Simulation summary

## tetragonal Ba7Bi3O2 [I4/mmm], tungsten replacing bismuth (W_{Bi}) (9-fold site), 1 in 6
r²SCAN+SOC results
remark: doubtful: it includes the strain energy of another functional's geometry
substitutional energy: 7.69 eV

## HfPt2NiSi4 [Pm], Ge substituting for Si (next to 2 Ni), 1 in 16
MACE-MPA-0 (machine-learned potential) results
substitutional energy: 0.43 eV

## CuPS [Pnma], C substituting for P, 1 in 8
r2SCAN meta-GGA results
substitutional energy: 2.33 eV

## rhombohedral Ca4Ag2InGa [R-3m], zinc replacing gallium (Zn_{Ga}), 1 in 4
optB88-vdW results
remark: doubtful: it includes the strain energy of another functional's geometry
substitutional energy: 0.59 eV